Task: estimate the RPBE//r2SCAN+rVV10 result for the ligand transfer F* + Sn(acac)2 → acac* + SnF(acac), which hands acac to a top Hf atom (originally bonded to 5 F and 3 O) on surface-fluorinated monoclinic HfO2(-111) (F coverage: 18.3 atoms/nm²) (1.31 nm² surface cell) (remark: r2SCAN+rVV10 missed its lab check on barriers; a lower path may exist; the starting site has a lower form; the surface is metastable, as it has a lower form).
Answer: max_(i<j) (Ej − Ei) along the reaction path, including desorption 1.11 eV

Q: What does ωB97M-V//ωB97X-D3(BJ) give for the gas-phase dissociation PCl2(OEt)⁻ → PCl2⁻ + OEt (remark: not checked against measurements; a structure keeps a stray imaginary mode)?
A: The dissociation energy at 0 K is 2.91 eV.

Task: estimate the PBEsol on r2SCAN geometries result for Cu_Ru in a-Ru50Ti50 (arithmetic mean over sites) (remark: the same calculation in r2SCAN missed its lab check; a learned potential made the glass; sites were chosen for an easy hop of the host's atom).
Answer: ΔQ relative to Ru self-diffusion (ΔEm − Eb, vacancy mechanism, Eb > 0 for attraction) -0.10 eV

Task: estimate the RPBE result for W (Im-3m) (under hydrostatic tension) (remark: not checked against measurements; in r2SCAN an instability sets in before the peak).
Answer: theoretical strength in hydrostatic tension at the first true-stress peak 48.6 GPa and average engineering linear strain at the stress maximum 16 %

Q: What does r2SCAN-D4//ωB97X-D3(BJ) give for the product complex of the gas-phase reaction WF6 + Si(OH)(OSiH3)3 → W(OSi(OSiH3)3)F5 + HF (singlet; second reactant: a molecular model of a lone silanol; surface modeled: silica) (remark: not checked against measurements)?
A: The relative enthalpy ΔH at 298 K (isolated reactants taken as zero) is -37.1 kJ/mol.

Task: estimate the rev-vdW-DF2 with HSE06 band edges result for a potassium substitutional on silicon in 4H-SiC (Wyckoff site 2a, coordination number 4 with C ligands, mean distance 1.88 Å, each chemical potential equal to the energy per atom of the pure element) (remark: not converged with the cell's size; not checked against measurements).
Answer: ΔHf (EF = E_VBM + Eg/2) 9.39 eV and defect charge state q (EF at midgap) 0.00 e

Task: estimate the transition-state theory on HSE06-D3(BJ)//r2SCAN+rVV10 result for the reaction OH* + PhSH → SPh* + H2O (PhSH = benzenethiol) on methyl-functionalized amorphous SiO2 (model of SiOCH) with 2.8 Si-CH3/nm² and 1.4 OH/nm² (10 Pa gas pressure, 1.45 nm² cell) (remark: not checked against measurements; one patch of a glass that a learned potential made; the slab may have a lower form).
Answer: activation energy from the local Arrhenius slope for gaseous product desorption at 250 °C 0.23 eV and lg(k_des/s⁻¹) for gaseous product desorption, T = 250 °C 12.1

Q: What does DFT-LDA give for polar orthorhombic (Pca21) ZrO2 with Ce on 6.25% of the cation sites ((001) film at -2% biaxial strain, one quasi-random Zr30Ce2O64 cell, uniform polarization reversal with the polar and spacer layers swapping roles) (remark: the same calculation in r2SCAN+rVV10 missed its lab check; real films switch at far lower fields)?
A: The intrinsic coercive field from max. dE/dP along the path, forward switching is 9.5 MV/cm and the intrinsic coercive field from the maximum slope of the switching path, backward is 9.5 MV/cm.

Task: estimate the DFT (PBEsol) result for polar Pca2₁ ZrO2 with cation-site fractions of 12.5% La and 12.5% Ta (0 GPa, Zr24La4Ta4O64 quasirandom supercell, single configuration, single domain, 1-axis on the long axis, 3-axis on the polarization vector as defined from cubic fluorite) (remark: not checked against measurements; the polar phase is strongly distorted; functionals disagree widely).
Answer: effective d33,f of a film clamped by its substrate, along c -23.98 pm/V

Q: What does ωB97M-V//ωB97X-D3(BJ) give for gaseous Se(OH)2 (name: dihydroxoselenium)?
A: The proportion of Se 4p character in the extra electron's orbital in the optimised anion structure is 68 %, the proportion of O 2p character in the extra electron's orbital in the optimised anion structure is 29 % and the rms radius of the anion orbital holding the extra electron after geometry relaxation is 1.7 Å.

Q: What does r2SCAN+SOC give for Rh2As (Fm-3m) (r2SCAN structure)?
A: The ⟨vF⟩ is 8.31 ×10⁵ m/s.

Task: estimate the r2SCAN on r2SCAN+rVV10 geometries result for a surface Si atom (bonded to 3 Si, and to Al of the adsorbate; 0.2 Å below the adsorbate-free surface's top heavy atom) beside intact adsorbed AlMe2Cl on bare Si(100), with buckled dimers (p(2×2)) (coverage 0.85 per nm²) (remark: partly dissociated, with a bond stretched by over 18%; at best metastable, as a reacted form is lower).
Answer: ground-state Bader charge of Si -0.24 e and atoms-in-molecules (AIM) charge on Si with the core vacancy present and its charge counted -1.46 e